Computed values

With PBEsol on HSE06 geometries, we obtain for a Pd-on-Zr substitution (PdZr) in monoclinic O2Zr (charge -3, spin 1/2, about C1 symmetry) a total oxygen spin population of 0.28 electrons, a total palladium spin population of 0.66 electrons and a total zirconium spin population of 0.06 electrons.

With PBEsol on HSE06 geometries, we obtain for a Zr-on-Y substitution complexed with a vacancy on the Y sublattice (ZrY–VY) in C-type O3Y2 (charge -1, spin 1/2, on the Y site with 6 O at a mean 2.28 Å and the Y site with 6 O at a mean 2.28 Å, about C1 symmetry) (remark: this charge is never the stable one) a total oxygen spin population of 1.02 electrons, a total yttrium spin population of -0.02 electrons and a total zirconium spin population of 0.00 electrons.